DFT results

We ran PBE+D3(BJ) on In2 N1 P1 (P3m1) and found that its density of states within about 0.2 eV of the Fermi level is 0.123 states/eV per atom. When a B-on-N substitution (B_N) in rock-salt ZrN (25% B) is calculated with r²SCAN, the density of states within about 0.4 eV of the Fermi level is 0.286 states/eV per atom. We ran PBE0@PBE on a (110)-oriented surface of La1 N1 O4 (I41/amd) (5.0 Å film) and found that its calculated band gap is 5.6 eV. When a neutral Cs interstitial in Cs2AgYBr6 (Fm-3m) (30-atom cell) is calculated with r2SCAN+rVV10, the net spin moment of the cell is 1 μB and the largest spin moment on one atom is 0.141 μB. We ran GGA-PBE on the (001) surface of Ni3Te2 (P21/m) (15.2 Å film) and found that its density of states within about 0.2 eV of the Fermi level is 0.841 states/eV per atom. When a (010)-oriented surface of Au1 Cu1 Sn2 (Imm2) (10.5 Å film) is calculated with r²SCAN, the work function is 4.6 eV. When a (010)-oriented surface of ordered Ta0.5Nb0.5Al3 (C2/m) (5.8 Å film) is calculated with optB88-vdW, the density of states within about 0.2 eV of the Fermi level is 0.701 states/eV per atom. When a neutral Sn vacancy (V_Sn) in ordered Sn0.125Ge0.25Si0.625 (R3m) (32-atom cell) is calculated with HSE (remark: doubtful), the net spin moment of the cell is 0.500 μB and the largest spin moment on one atom is 0.058 μB. We ran PET-OMat-S (machine-learned potential) on Fe1 Mn1 Ti1 V1 (P4mm) and found that its volume is 12 Å³ per atom. We ran PET-MAD-S 1.6 (machine-learned potential) on a Nb-on-Zr substitution (Nb_Zr) in N2 V1 Zr1 (P-3m1) (under -4.5% of biaxial strain in the (0001) plane (on the ordered crystal's own axes), 1 in 9) and found that its substitution energy is -0.2 eV. When a (100)-oriented surface of Au4 F3 N3 (C2) (17.9 Å film) is calculated with RPBE+D3 (remark: doubtful: it includes the strain energy of another functional's geometry), the surface energy is 1.1 J/m². When a (0001) film of Al2O3 (about 9 Å thick, with In for the outermost Al) is calculated with GGA-PBE, the ionization potential is 4.5 eV. We ran EAM (force field) on a (0001)-oriented surface of Ta2 Ti1 (P-3m1) (14.1 Å film) and found that its surface energy is 2.4 J/m². When a (11-20)-oriented surface of ordered Cd0.6Hg0.4S0.8Se0.2 (R3m) (6.4 Å film) is calculated with PBEsol+D3 (remark: doubtful: it includes the strain energy of another functional's geometry), the surface energy is 0.6 J/m². When a (11-20)-oriented surface of ordered In0.25Ga0.25Al0.5N (P3m1) (6.5 Å film) is calculated with GGA-PBE, the electron affinity is 4.2 eV. When a neutral Ti vacancy (V_Ti) in ordered Zr0.5Ti0.5N (R-3m) (28-atom cell, from the pure elements) is calculated with MACE-MPA-0 (machine-learned potential), the formation energy is 3.3 eV. We ran PET-OMat-S (machine-learned potential) on a neutral Li interstitial (Li_i) in Al6 N5 P1 (P3m1) (36-atom cell, from the pure elements) and found that its formation energy is 1.0 eV. We ran HSE06+D3(BJ) on a (110)-oriented surface of zinc-blende ZnS (F-43m) (5.7 Å film) and found that its calculated smallest direct gap is 3.679 eV. When bulk ZnS (β, F-43m) is measured, the band gap is 3.6 eV (0 K). When a (110)-oriented surface of C1 N4 Ta2 V3 (I4/mmm) (8.4 Å film) is calculated with GGA-PBE (remark: doubtful: it includes the strain energy of another functional's geometry), the surface energy is 1.0 J/m². When a Ge-on-Ga substitution (Ge_Ga) in Ga1 N1 O4 (I-4) (1 in 4) is calculated with PBE+D3(BJ) (remark: doubtful: it includes the strain energy of another functional's geometry), the substitution energy is 1.7 eV. We ran GGA-PBEsol on the (001) surface of rock-salt YAs (Fm-3m) (8.7 Å film) (remark: doubtful) and found that its work function is 4.0 eV. When inverse perovskite Ca3PbO is calculated with GGA-PBE, the bulk modulus is 52 GPa. When an isolated sheet of Br2 Ni1 (R-3m) (3 layers) is calculated with r2SCAN+rVV10, the cleavage energy is 0.2 J/m². We ran MACE-MPA-0 (machine-learned potential) on Al5 Ni3 (C2/m) and found that its formation energy is -0.3 eV per atom.